- Ar segregant at the Σ3 (112)[1-10] STGB in bcc Mo, solute at its minimum-energy site, area per solute 0.73 nm²: r²SCAN shortest Ar-Mo distance from the solute 2.48 Å, Bader charge of the Ar solute -0.28 e, Voronoi volume of the Ar solute 17.0 Å³